First-principles data

Crystal  Symmetry  System  Method  Remark  Result
CuAu-I ordered InGaAs2  P-4m2  C on As's site, In and Ga in alternate (001) planes (the real alloy is mostly random), charge -1, C2v symmetry, local vibrational mode: the 2nd highest of 3  DFT (r2SCAN)  -  isotope shift of the harmonic wavenumber (¹³C in place of ¹²C at the defect's C) -19.8 cm-1
diamond cubic Si  Fd-3m  interstitial C next to interstitial N, charge 0, Cs symmetry, local vibrational mode: the 2nd highest of 6, shared by the defect's N and C  DFT (r2SCAN)  -  isotope shift of the harmonic wavenumber (¹⁵N in place of ¹⁴N at the defect's N) -22.3 cm-1; isotope shift of the harmonic wavenumber (¹³C in place of ¹²C at the defect's C) -10.6 cm-1
alpha-aluminum(III) oxide  -  H interstitial complexed with a substitutional La impurity at the Al site, charge -1, C1 symmetry, local vibrational mode: the 2nd highest of 3  DFT (r2SCAN)  -  isotope shift of the harmonic wavenumber (D in place of the defect's H) -397.6 cm-1; harmonic H/D wavenumber ratio (D in place of the defect's H) 1.375
quartz (silicon(IV) oxide)  No. 154  B interstitial, charge -1, C1 symmetry, local vibrational mode: the highest of 2, mainly a stretch of O-B  DFT (r2SCAN)  its lab check passed, but had no case like this  isotope shift of the harmonic wavenumber (¹⁰B in place of ¹¹B at the defect's B) 38.9 cm-1; isotope shift of the harmonic wavenumber (¹⁸O in place of ¹⁶O at an O 1.31 Å from the defect's B) -34.2 cm-1
wurtzite gallium mononitride  -  H interstitial complexed with a substitutional Sn impurity at the Ga site, charge 0, Cs symmetry, local vibrational mode: the highest of 3, mainly a stretch of Sn-H  DFT (r2SCAN)  -  isotope shift of the harmonic wavenumber (D in place of the defect's H) -490.1 cm-1; harmonic H/D wavenumber ratio (D in place of the defect's H) 1.399
monoclinic hafnium(IV) oxide  No. 14  H interstitial complexed with a substitutional S impurity at the O site, charge +1, at a 3-fold site of O, C1 symmetry, local vibrational mode: the 2nd highest of 2, a bend or wag of H across its bond to O  DFT (r2SCAN)  -  isotope shift of the harmonic wavenumber (¹⁸O in place of ¹⁶O at an O 0.97 Å from the defect's H) -3.8 cm-1
InGaZnO4 (indium gallium zinc oxide)  No. 10  In vacancy complexed with a substitutional Si impurity at the Ga site, Ga and Zn ordered in rows, charge -2, C1 symmetry, local vibrational mode: the highest of 4, mainly a stretch of O-Si  DFT (r2SCAN)  its lab check passed, but had no case like this  isotope shift of the harmonic wavenumber (³⁰Si in place of ²⁸Si at the defect's Si) -8.8 cm-1; isotope shift of the harmonic wavenumber (¹⁸O in place of ¹⁶O at an O 1.63 Å from the defect's Si) -33.6 cm-1
4H-carborundum  -  C self-interstitial complexed with a substitutional Mg impurity at the Si site, 4H polytype, charge -2, Cs symmetry, local vibrational mode: the 2nd highest of 3, mainly a stretch of Si-C  DFT (r2SCAN)  may lie within the host's longitudinal optical band  isotope shift of the harmonic wavenumber (¹³C in place of ¹²C at the defect's C) -8.2 cm-1; isotope shift of the harmonic wavenumber (¹³C in place of ¹²C at a C 1.33 Å from the defect's C) -8.8 cm-1
beta-trisilicon tetranitride  -  substitutional Ge impurity at the Si site complexed with a substitutional C impurity at the Si site, charge +1, C1 symmetry, local vibrational mode: the 2nd highest of 2  DFT (r2SCAN)  -  isotope shift of the harmonic wavenumber (¹³C in place of ¹²C at the defect's C) -29.4 cm-1
2H-tungsten(IV) sulfide  -  H interstitial complexed with a S vacancy, 2H polytype, at the measured lattice, charge +1, C3v symmetry, local vibrational mode: the highest of 2  DFT (r2SCAN)  -  isotope shift of the harmonic wavenumber (D in place of the defect's H) -321.9 cm-1; harmonic H/D wavenumber ratio (D in place of the defect's H) 1.410
bixbyite diindium trioxide  -  substitutional N impurity at the O site complexed with a substitutional C impurity at the O site, charge +3, C1 symmetry, local vibrational mode: the 6th highest of 7  DFT (r2SCAN)  its lab check passed, but had no case like this  isotope shift of the harmonic wavenumber (¹⁵N in place of ¹⁴N at the defect's N) -5.1 cm-1; isotope shift of the harmonic wavenumber (¹³C in place of ¹²C at the defect's C) -2.6 cm-1